Simulation summary

| Crystal | System | Method | Remark | Fragmentation energy at 0 K [eV] |
|---|---|---|---|---|
| gas-phase dissociation SeH(iPr)⁺ → SeH⁺ + iPr | - | ωB97M-V//ωB97X-D3(BJ) | not checked against measurements | 3.69 |
| breakup of the free negative ion GeClI⁻ into GeCl⁻ and I fragments | - | ωB97M-V//ωB97X-D3(BJ) | not checked against measurements | 3.11 |
| gas-phase reaction Si(SH)4⁻ → Si(SH)3 + SH⁻ | - | ωB97M-V//ωB97X-D3(BJ) | not checked against measurements | 1.74 |
| gas-phase dissociation GeMe2(iPr)⁻ → GeMe2⁻ + iPr | - | ωB97M-V//ωB97X-D3(BJ) | not checked against measurements | 2.56 |
| the gas-phase dissociation Mo(NtBu)(NMe2)2⁻ → Mo(NMe2)2⁻ + NtBu | - | ωB97M-V//ωB97X-D3(BJ) | not checked against measurements; the double hybrid and the other functionals disagree | 4.66 |
| SnF3I⁻(g) → SnF3(g) + I⁻(g) | - | ωB97M-V//ωB97X-D3(BJ) | not checked against measurements | 2.13 |
| HfF2(OH)2⁻(g) → HfF(OH)2(g) + F⁻(g) | - | ωB97M-V//ωB97X-D3(BJ) | not checked against measurements; the ion is at best metastable; a dipole-bound anion wouldn't show in this basis | 3.32 |
| gas-phase dissociation RhCp(CO)(NCMe)⁺ → Rh(CO)(NCMe) + Cp⁺ | NCMe: acetonitrile | ωB97M-V//ωB97X-D3(BJ) | not checked against measurements | 5.20 |